## Na2SnGeBr6 in R3
GGA-PBEsol results
bulk modulus: 15 GPa

## Sb3InSe2S2Te2 in Cm
r²SCAN+D3(BJ) results
heat of formation: -0.35 eV per atom

## MoTlOCl4 in C2, +1.5% biaxial strain in the (100) plane, other dimensions held
rVV10 results
largest atomic spin magnetic moment: 0.456 μB
strain energy per atom: 1.900 meV per atom
mean in-plane normal stress in the tension-positive convention: 0.806 GPa

## Mg2SnPbS2Se2 in Cm, +2% strain along [001], no Poisson relaxation
GGA-PBEsol results
strain energy per atom: 2.301 meV per atom
uniaxial tensile stress (negative in compression): 1.603 GPa

## LiVTe2 in P6_3/mmc, +2% (0001) biaxial strain
B1WC results
mean atomic volume: 21.1 Å³/atom

## InSbSe3 in Cmc2_1
LDA results
remark: doubtful: the gap is so narrow that the bands may be crossed or inverted
calculated VBM–CBM gap: 0.12 eV
measured: InSbSe3 (α, orthorhombic): band gap 1.1 eV

## In4GaAl3P8 in I-4m2
r²SCAN results
lowest zone-center optical phonon frequency (negative if imaginary): 58.29 cm-1
mean κ_lat (T = 300 K): 32.11 W/(m·K)
phonon thermal conductivity perpendicular to the c-axis at room temperature: 33.33 W/(m·K)
phonon thermal conductivity along the c-axis at room temperature: 29.68 W/(m·K)
directionally averaged lattice thermal conductivity at room temperature without isotope scattering: 32.33 W/(m·K)

## Ni7Ge in Fm-3m, +3.6% equibiaxial strain in (001), other strain components zero
GGA-PBEsol results
density of states within about 0.2 eV of the Fermi energy: 1.384 states/eV per atom
spin polarization ratio near the Fermi energy: -65.21 %
largest atomic spin magnetic moment: 0.626 μB
strain energy per atom: 37.27 meV per atom
mean in-plane normal stress in the tension-positive convention: 14.13 GPa